DFT results

[r²SCAN] LaY2Pd9 intermetallic (space group P4/mmm): lattice constant a = 4.136 Å, c lattice constant = 12.36 Å